DFT results

Q: What does rVV10 give for TaNb3Se8 in R3m?
A: The volume is 23 Å³ per atom.

Task: estimate the rVV10 result for HfVBr6 in P-31m.
Answer: volume 30 Å³ per atom

Task: estimate the DD-PBE0 result for rhombohedral Na₂LaO₆I in R-3.
Answer: calculated smallest direct gap 6.009 eV

Task: estimate the r2SCAN+SOC result for monoclinic NiWO₄ ((010) biaxial strain, ε = +1.5%) (remark: not the ground state).
Answer: net magnetic moment 0.3 μB per atom